First-principles data

formula; symmetry; system; functional; calculated band gap [eV]
CCl3F3Ge; C2/m, no. 12; +3% uniaxial deformation along [100], cell otherwise fixed; rVV10; 4.09
Zr2S2TeSe; Pmc21, no. 26; -; SCAN+rVV10; 0.00